Simulation summary

Q: What does scalar-relativistic LDA give for an isolated pair of neutral Sc and Re atoms (lowest electronic state found, relative to the separate atoms) (remark: not checked against measurements)?
A: The interatomic potential at 0.7 Å is 635.3 eV, the interatomic potential at 0.8 Å is 365.5 eV and the interatomic potential at 0.9 Å is 213.1 eV.